Calculated properties

* Hg4S2SeTe (Cm), on the lattice of Pb4S2SeTe: PBEsol mean distance to the nearest neighbour 2.574 Å, mean distance from the Hg site to its 6 nearest neighbours 3.057 Å